First-principles data

## MgAl2SiN4 (#31)
HSE06 results
calculated minimum direct band gap: 5.81 eV
ρ: 3.22 g/cm³
energy relative to competing phases: 4 meV per atom

## BaMg2Ga2N4 (#8)
HSE06 results
calculated minimum direct band gap: 3.20 eV

## CaY2O4 (#63)
HSE06 results
calculated minimum direct band gap: 4.85 eV
calculated SOC-corrected band gap: 4.72 eV

## Ti4SnO10 (P-1)
HSE06 results
calculated minimum direct band gap: 3.46 eV

## Bi2MgSnO6 (#146)
HSE06 results
calculated minimum direct band gap: 4.48 eV
calculated SOC-corrected band gap: 3.80 eV

## MgNiSnO4 (P4122)
r2SCAN results
calculated minimum direct band gap: 2.05 eV

## Mg5Se4S (#71)
HSE06 results
calculated minimum direct band gap: 2.69 eV
ρ: 3.93 g/cm³
energy relative to competing phases: 21 meV per atom

## NaZnAs (#129)
HSE06 results
calculated minimum direct band gap: 1.22 eV
calculated SOC-corrected band gap: 1.12 eV